DFT results

DFT-r2SCAN run on MoTe2, sheet finished: calculated widest gap near the Fermi level = 1.175 eV, calculated gap between filled and empty levels = 1.175 eV
DFT-PBE run on (11-20) trigonal Mo2Nb3Ta surface (P-3m1), d_slab = 4.6 Å (remark: doubtful: it includes the strain energy of another functional's geometry) finished: surface energy = 2.42 J/m2
DFT-PBE run on trigonal Ti3CN2 (P-3m1), neutral N vacancy defect (VN), 24-atom supercell, elemental reference states finished: defect formation energy = 2.54 eV
PW91 run on (110) rocksalt magnesium sulfide surface, d_slab = 9.2 Å finished: electron affinity = 3.50 eV
PET-MAD-S 1.6 (machine-learned potential) run on (100) orthorhombic Al3Ga2P3As2 surface (Imm2), d_slab = 7.9 Å finished: surface energy = 0.86 J/m2
PET-MAD-S 1.6 (machine-learned potential) run on TaNO (C2/m), (001) surface, 12.9 Å film finished: surface energy = 1.22 J/m2
WC run on (0001) trigonal Co2Mn surface (P-3m1), d_slab = 17.9 Å (remark: doubtful) finished: density of states at the Fermi level = 1.648 states/eV per atom
PBE+D3(BJ) run on rhombohedral Ga2In5Sb7 (R3m) finished: energy of formation = -0.06 eV/atom